DFT results

r²SCAN+rVV10 run on amorphous organosilicate dielectric (SiCOH) averaging 0.33 methyl groups per silicon atom (simulated as Si30C10O55H30), reaction Si-O + H2O → Si-OH + H-O of one molecule with one Si-O bond, scission of a representative 1.62 Å bond, with 4 O around the attacked silicon and 2 Si subtending 132° at the leaving oxygen (remark: not checked against measurements; the glass is a bond-switching model) finished: relative energy ΔE of the reactant complex (free gas + empty glass = 0) = -0.48 eV
r²SCAN+rVV10 run on amorphous SiOCN with 11% H (modelled as Si40O40N18C10H14), reaction Si-C + HF → Si-F + H-C of one molecule with one Si-C bond, at one 1.98 Å bond picked for a low product, with the attacked Si bonded to 3 O and 1 C, and the leaving C to 2 H and 2 Si at angles of 101°, 102° and 140° to the bond (remark: not checked against measurements; the glass is a bond-switching model) finished: relative energy ΔE of the reactant complex (free gas + empty glass = 0) = -0.53 eV
r²SCAN+rVV10 run on hydrogenated amorphous silicon carbide (SiC:H) with 42% H (modelled as Si40C44H60), reaction Si-C + H2 → Si-H + H-C of one molecule with one Si-C bond, at one 2.1 Å bond picked for a low product, with the attacked Si bonded to 4 C, and the leaving C to 4 Si at angles of 98°, 109° and 128° to the bond (remark: not checked against measurements; the glass is a bond-switching model) finished: relative energy ΔE of the reactant complex (free gas + empty glass = 0) = 0.92 eV
r²SCAN+rVV10 run on a-SiO2, reaction Si-O + H2O → Si-OH + H-O of one molecule with one Si-O bond, one bond chosen for product stability, 1.65 Å long, coordination 4 O at the attacked Si and 2 Si at the leaving O, angle at that O 157° (remark: not checked against measurements; a learned potential made the glass) finished: relative energy ΔE of the reactant complex (free gas + empty glass = 0) = -0.10 eV
r²SCAN+rVV10 run on a-Hf2Si2O5N2, reaction Si-O + H2O → Si-OH + H-O of one molecule with one Si-O bond, one 1.62 Å bond screened for low saddle-point and product energies, nearest neighbours 3 O plus 1 N for the attacked Si and 2 Si for the leaving O, whose bond angle is 132° (remark: not checked against measurements; a learned potential made the glass; other bonds change too; the search is unsure in glasses with a metal; includes a lasting rearrangement of the glass) finished: relative energy ΔE of the reactant complex (free gas + empty glass = 0) = -1.50 eV
PBE0-D3(BJ) on r²SCAN+rVV10 geometries run on Si28B6P4O75 glass (a borophosphosilicate with Si, B and P in the atomic proportions 14:3:2), reaction P-O + H2 → P-H + H-O of one molecule with one P-O bond, for cleavage of an individual 1.58 Å P–O bond chosen for a low-lying transition state, target P bearing 4 O, departing O shared by 1 P and 1 Si, bridging angle 122° (remark: not checked against measurements; the glass is a bond-switching model) finished: relative energy ΔE of the reactant complex (free gas + empty glass = 0) = -0.07 eV
r²SCAN+rVV10 run on a-Ta2O5, reaction Ta-O + H2 → Ta-H + H-O of one molecule with one Ta-O bond, scission of a representative 1.95 Å bond, with 6 O around the attacked tantalum and 2 Ta subtending 145° at the leaving oxygen (remark: not checked against measurements; a learned potential made the glass; the search is unsure in glasses with a metal) finished: relative energy ΔE of the reactant complex (free gas + empty glass = 0) = 0.79 eV
r²SCAN on r²SCAN+rVV10 geometries run on amorphous SiCN:H with a hydrogen content of 39 at.% (simulation cell Si36N22C28H54), reaction Si-CH3 + CH3OH → Si-OCH3 + CH4 of one molecule with one Si-CH3 bond, one representative site, d(Si–C) = 1.87 Å, attacked Si bound to 1 N + 3 C, leaving C to 3 H + 1 Si, ∠Si–C–X = 111°, 111°, 112° (remark: not checked against measurements; the glass is a bond-switching model) finished: relative energy ΔE of the reactant complex (free gas + empty glass = 0) = -0.26 eV
rev-vdW-DF2 on r²SCAN+rVV10 geometries run on Si32P4O74 supercell representing PSG with Si/P = 8, reaction P-O + HCl → P-Cl + H-O of one molecule with one P-O bond, for cleavage of an individual 1.58 Å P–O bond chosen for a low-lying transition state, target P bearing 4 O, departing O shared by 1 P and 1 Si, bridging angle 137° (remark: not checked against measurements; the glass is a bond-switching model) finished: relative energy ΔE of the reactant complex (free gas + empty glass = 0) = -0.08 eV
rev-vdW-DF2 on r²SCAN+rVV10 geometries run on amorphous SiBCN with 8% H (modelled as Si28B24N54C8H10), reaction B-N + HF → B-F + H-N of one molecule with one B-N bond, at one 1.46 Å bond picked as typical, with the attacked B bonded to 3 N, and the leaving N to 1 B and 2 Si at angles of 81° and 83° to the bond (remark: not checked against measurements; the glass is a bond-switching model; this glass's gap and easiest reactions may be those of defects) finished: relative energy ΔE of the reactant complex (free gas + empty glass = 0) = 0.81 eV
PBE0-D3(BJ) on r²SCAN+rVV10 geometries run on porous organosilicate glass (SiCOH) with a CH3:Si ratio of 2:3 (Si27C18O45H54 model), reaction Si-CH3 + HF → Si-F + CH4 of one molecule with one Si-CH3 bond, one representative site, d(Si–C) = 1.84 Å, attacked Si bound to 3 O + 1 C, leaving C to 3 H + 1 Si, ∠Si–C–X = 110°, 111°, 112° (remark: not checked against measurements; the glass is a bond-switching model) finished: relative energy ΔE of the reactant complex (free gas + empty glass = 0) = -0.46 eV
PBE0-D3(BJ) on r²SCAN+rVV10 geometries run on organosilicate glass (SiCOH) with 25% of the bridging O atoms replaced by CH2 (Si32C16O48H32 supercell), reaction Si-O + NH3 → Si-NH2 + H-O of one molecule with one Si-O bond, one representative site, d(Si–O) = 1.64 Å, ∠Si–O–Si = 131°, attacked Si bound to 2 O + 2 C, leaving O to 2 Si (remark: not checked against measurements; the glass is a bond-switching model) finished: relative energy ΔE of the reactant complex (free gas + empty glass = 0) = -0.26 eV